- Ca2CuF8 in C2/m, (010) biaxial strain, ε = +2%: AM05 maximum site-projected spin moment 0.499 Bohr magnetons
- Na2MnS2 in Ibam: optB88-vdW (remark: not the ground state) maximum site-projected spin moment 4.119 Bohr magnetons
- cubic potassium hexachlororhenate: LDA (remark: not the ground state) maximum site-projected spin moment 1.670 Bohr magnetons; vs experiment: ordered moment 2.6 μB (for Re, neutron diffraction)
- NiV2O6 (nickel metavanadate) in Cmmm, cell parameters taken from NiTa2O6: HSE06 maximum site-projected spin moment 1.740 Bohr magnetons
- CrIr5 in Cmmm, spins parallel: MS-PBEl maximum site-projected spin moment 1.740 Bohr magnetons
- MoPO5 in C2/c, at 4 GPa: optB88-vdW maximum site-projected spin moment 0.746 Bohr magnetons
- MnRh3Ga2 in P-3m1, parallel spin alignment: rev-vdW-DF2 maximum site-projected spin moment 3.568 Bohr magnetons
- Pu2SOF2 in P-4m2, P-4m2 chemical order, 100% hetero-pairs: PBEsol maximum site-projected spin moment 4.450 Bohr magnetons, total energy with respect to the P-4m2 configuration with 33% unlike-atom pairs -120.7 meV per atom
- CuFeBr2I2 in P1, +2% biaxial strain in the (010) plane, other dimensions held: r²SCAN maximum site-projected spin moment 3.733 Bohr magnetons, elastic strain energy 1.979 meV per atom, average in-plane normal stress (+ tensile, − compressive) 0.440 GPa
- Np3Te4 in I-43d: LDA maximum site-projected spin moment 3.859 Bohr magnetons
- Pt3CoO4 in Cc: PBE+U maximum site-projected spin moment 2.660 Bohr magnetons
- BiMn2F9 in P-3m1: PBEsol maximum site-projected spin moment 3.701 Bohr magnetons
- Y2CoCrO6 in R-3, cell parameters taken from La2CoCrO6: PBEsol+U+SOC maximum site-projected spin moment 2.641 Bohr magnetons, largest orbital moment magnitude on any atom 0.025 Bohr magnetons
- K2BaMnV2O8 in P-3m1: N12 maximum site-projected spin moment 4.365 Bohr magnetons
- CdVO3 in I4/mcm: HSE06 maximum site-projected spin moment 0.985 Bohr magnetons
- MgAg2MoSe4 in I-4: r²SCAN+D3(BJ) (remark: not the ground state) maximum site-projected spin moment 1.442 Bohr magnetons